Simulation summary

Task: estimate the G0W0@r²SCAN + r²SCAN relaxation energies result for interstitial Pt in 4H-SiC (P63mc) (remark: a lower state may be missing; spin-orbit coupling matters here, and is left out; less sure for a partly filled d or f shell; the host's gap may be too narrow; not converged with the cell's size; not checked against measurements).
Answer: ε(+/2+) − E_v 0.86 eV and ε(0/+) − E_v 1.15 eV

Task: estimate the r²SCAN with HSE06 band edges result for an interstitial B atom (Bᵢ) in ordered Hf₀.₅Zr₀.₅O₂ (#2) (alloy with ordered site occupancies) (remark: a lower state may be missing; a charge may not be stable; the host's gap may be too narrow).
Answer: ε(0/+) − E_v 4.65 eV, E_c − ε(0/+) 0.73 eV, ε(-/0) − E_v 4.75 eV and E_c − ε(-/0) 0.63 eV

Task: estimate the r²SCAN result for interstitial oxygen in amorphous indium gallium zinc oxide (In:Ga:Zn = 4:2:3) (at a site where it rests at charge 0 as a peroxide ion, with O bonded to Ga at 1.96 Å, In at 2.19 Å, and O bonded to In at 2.09 Å, Zn at 2.19 Å, In at 2.64 Å) (remark: a learned potential made the glass; not checked against measurements, and a related check on crystals missed; one site in one model; includes a lasting rearrangement of the glass).
Answer: ε(2-/0) − E_v 0.34 eV

Q: What does HISS give for Al at a substitutional site (Al_C) in cubic diamond (carbon) (net spin moment: 2 μB for charge +1, 1 μB for charge 0) (remark: this method missed its lab check)?
A: The ε(0/+) − E_v is 0.15 eV and the E_c − ε(0/+) is 5.86 eV.

Task: estimate the DD-RSH-CAM result for an interstitial Mg atom (Mgᵢ) in α-aluminium trifluoride (#167) (remark: a lower state may be missing; the guest may have taken a host atom's site; the host's gap may be too wide; this method missed its lab check).
Answer: ε(0/2+) − E_v 11.44 eV and E_c − ε(0/2+) 4.08 eV

Q: What does HSE06 give for a N vacancy (V_N) in beta-trisilicon tetranitride (N site in a shell of 3 Si, mean radius 1.73 Å, charge states +3 and +2 with net moments of 0 μB and 1 μB respectively) (remark: one charge is never the lowest (negative U))?
A: The ε(2+/3+) − E_v is 1.07 eV and the E_c − ε(2+/3+) is 4.70 eV.

Task: estimate the HSE06 result for an interstitial C atom (Cᵢ) in alpha-germanium(II) selenide (#62) (remark: a lower state may be missing; not converged with the cell's size; a charge may not be stable; this method missed its lab check).
Answer: ε(0/+) − E_v 0.33 eV and E_c − ε(0/+) 1.03 eV

Task: estimate the HSE06 result for vanadium incorporated on the Hf sublattice in baddeleyite-type hafnium(IV) oxide (net spin moment: 2 μB for charge -1, 3 μB for charge -2).
Answer: ε(2-/-) − E_v 4.65 eV and E_c − ε(2-/-) 1.07 eV

Task: estimate the r²SCAN+rVV10 result for freestanding 2H-MoS₂ monolayer with one Mo vacancy (remark: such values missed their lab check).
Answer: ε(2-/-) − E_v 1.94 eV, E_c − ε(2-/-) -0.17 eV and charge-state transition energy E(-1/-2) on the absolute vacuum scale -4.22 eV

Task: estimate the G0W0@r²SCAN + r²SCAN relaxation energies result for an interstitial W atom (Wᵢ) in rutile germanium(IV) oxide (remark: a lower state may be missing; the guest may have taken a host atom's site; spin-orbit coupling matters here, and is left out; less sure for a partly filled d or f shell; an unsure finite-size correction; the host's gap may be too narrow; not converged with the cell's size; not checked against measurements).
Answer: ε(5+/6+) − E_v 1.45 eV

Q: What does r²SCAN give for a single N-for-O substitution in an amorphous InGaZnO₄ model obtained by cooling at 3 K ps⁻¹ (at an O site with original In–O bond lengths of 2.06, 2.09 and 2.10 Å) (remark: a learned potential made the glass; not checked against measurements, and a related check on crystals missed; one site in one model)?
A: The ε(-/+) − E_v is 0.94 eV.

Q: What does r²SCAN with HSE06 band edges give for Ru incorporated on the Zr sublattice (Ru_Zr) in monoclinic zirconium(IV) oxide (#14) (remark: less sure for a partly filled d or f shell; the host's gap may be too narrow)?
A: The ε(2-/-) − E_v is 3.93 eV and the E_c − ε(2-/-) is 1.27 eV.

Task: estimate the r²SCAN+rVV10 with HSE06 band edges result for an interstitial Ta atom (Taᵢ) in rhombohedral diantimony tritelluride (remark: an unsure finite-size correction; a lower state may be missing; spin-orbit coupling matters here, and is left out; less sure for a partly filled d or f shell; a charge may not be stable; this method missed its lab check).
Answer: ε(-/0) − E_v 0.39 eV and E_c − ε(-/0) 0.04 eV

Q: What does r²SCAN give for Nb incorporated on the Si sublattice (Nb_Si) in alpha-quartz silicon(IV) oxide (#154) (net spin moment: 1 μB for charge 0, 2 μB for charge -1) (remark: this method missed its lab check)?
A: The ε(-/0) − E_v is 5.90 eV and the E_c − ε(-/0) is 0.70 eV.

Task: estimate the HSE06 result for an interstitial C atom (Cᵢ) in magnesium monoxide (remark: a lower state may be missing; the host's gap may be too narrow; this method missed its lab check).
Answer: ε(0/+) − E_v 2.92 eV, E_c − ε(0/+) 3.62 eV, ε(-/0) − E_v 5.26 eV, E_c − ε(-/0) 1.28 eV, ε(2-/-) − E_v 5.66 eV and E_c − ε(2-/-) 0.87 eV

Q: What does r²SCAN+rVV10 with HSE06 band edges give for Cl on Se's site in 2H-MoSe2 (P63/mmc) (remark: not converged with the cell's size; a charge may not be stable; this method missed its lab check)?
A: The ε(-/0) − E_v is 1.34 eV and the E_c − ε(-/0) is 0.05 eV.